DFT results

According to r²SCAN, MoVN2 (P4/mmm) (remark: doubtful) has a magnetic moment per atom of 0.16 μB per atom.

At the PBE+U level, triclinic V$_2$Fe$_2$O$_3$F$_9$ (P1) shows a magnetic moment per atom of 0.06 μB per atom.

At the LDA level, cubic Nb$_2$CoAl (F-43m) shows a magnetic moment per atom of 0.00 μB per atom.

According to WC, tetragonal NiMnSb (I-4m2) (in the AuMnSb lattice) has a magnetic moment per atom of 0.00 μB per atom. In experiments on unstrained NiMnSb (C1_b half-Heusler, F-43m), the saturation moment per atom is 1.33 μB.

At the vdW-DF2 level, orthorhombic NaLiMn$_2$S$_4$ (Pmm2) (+1% (001) biaxial strain, out-of-plane dimension fixed) (remark: not the ground state) shows a magnetic moment per atom of 1.00 μB per atom.

At the GGA-PBE level, tetragonal Mn$_3$NiN (P4/mmm) (+0.5% uniaxial strain parallel to [110]) shows a magnetic moment per atom of 0.93 μB per atom.

According to rev-vdW-DF2, VSeTe (P-6m2) (on the lattice of MoSeTe) has a magnetic moment per atom of 0.30 μB per atom.

According to revPBE, orthorhombic Fe$_3$C (Pnma) has a magnetic moment per atom of 1.38 μB per atom. When it is measured, the saturation moment per atom is 1.2 μB (cementite, 291 K, average per Fe atom at 18 C).

According to GGA-PBE, orthorhombic TaFeGe (Pnma) has a magnetic moment per atom of 0.00 μB per atom.

At the LDA level, tetragonal AuMnAs (P4/nmm) (remark: not the ground state) shows a magnetic moment per atom of 0.00 μB per atom.

At the WC level, cubic EuTe (Fm-3m) shows a magnetic moment per atom of 3.50 μB per atom.

At the RPBE level, orthorhombic FeRuP (Amm2) shows a magnetic moment per atom of 0.78 μB per atom.

At the HSE level, trigonal CuCrS$_2$ (P-3m1) shows a magnetic moment per atom of 0.75 μB per atom.

At the HSE level, hexagonal Y$_2$Mn$_2$N$_3$Cl$_3$ (P-6m2) shows a magnetic moment per atom of 0.75 μB per atom.

According to PBE+D3(BJ), V2SeTe3 (P3m1) (on the lattice of Mo2SeTe3) has a magnetic moment per atom of 0.29 μB per atom.

At the GGA-PBEsol level, a 2D sheet of CoPdBr$_4$ (in the CoNiBr$_4$ lattice) shows a magnetic moment per atom of 0.50 μB per atom.

At the r2SCAN+rVV10 level, orthorhombic TiCrO$_2$Br$_2$ (Pmm2) (in the TiCrO$_2$Cl$_2$ lattice) shows a magnetic moment per atom of 0.67 μB per atom.

At the PBE+U level, orthorhombic Ba$_2$NiSi$_2$O$_7$ (P2$_1$2$_1$2) shows a magnetic moment per atom of 0.17 μB per atom.

At the LDA (VWN) level, orthorhombic SnCoO$_2$ (Pmmm) shows a magnetic moment per atom of 0.00 μB per atom.

According to GGA-PBEsol, a 2D sheet of VS$_2$ (uniaxial ε = -1.5% along the shortest lattice translation) has a magnetic moment per atom of 0.26 μB per atom.

According to GGA-PBE, CrMnTe2 (Pmma) (started as Pmma) has a magnetic moment per atom of 1.93 μB per atom.

At the r²SCAN level, hexagonal Cs$_3$K$_3$CoO$_4$ (P6$_3$mc) shows a magnetic moment per atom of 0.00 μB per atom.

According to GGA-PBE, orthorhombic Co$_2$FeAl (Cmmm) (Cmmm configuration, 50% heteroatomic pairs) has a magnetic moment per atom of 1.24 μB per atom. Experiment gives Co2FeAl (Heusler, Fm-3m) a saturation moment per atom of 1.3 μB (polycrystal, 4.2 K, SQUID magnetometry).

According to WC, hexagonal Mn$_3$Ni$_3$AsP$_2$ (P-6) has a magnetic moment per atom of 0.78 μB per atom.